Computed values

Crystal & System & Functional & Remark & Result \\
\hline
Si$_{0.5}$Ge$_{0.5}$(100)-(2×1) with one Cl per dimer atom & etch step Cl(g) → Cl (on its neighbour Si), with none of the surface's bonds parted (the first reaction of Cl• near the Ge-Si back bond of (*Si)2(*SiCl)GeCl), near the site: one Si atom starts bonded to Si at 2.35, Ge at 2.38, Ge at 2.40, Ge at 2.40 Å, 1.22 nm² cell & r2SCAN+rVV10 & its electronic state is in doubt; one random arrangement of the alloy; the etchant has already bound at the start; the saddle may be that of another motion & interatomic Si-Cl distance in the activated complex (bond made by the reaction) 2.76 Å; lower bound on ν‡, the imaginary frequency at the saddle point 17 cm-1 \\
F-covered α-quartz SiO$_{2}$(0001) at 9.7 F nm⁻² & etch step (*O)SiF3 + Cl(g) → *O• + SiClF3(g) (Cl• breaking the last Si-O back bond, from the Si side; once the site has reacted with 1 HF), periodic surface cell, 1.44 nm² in area & r2SCAN+rVV10 & - & interatomic Si-Cl distance in the activated complex (bond made by the reaction) 2.07 Å; r(Si-O) at the TS, bond broken 1.97 Å; lower bound on ν‡, the imaginary frequency at the saddle point 234 cm-1 \\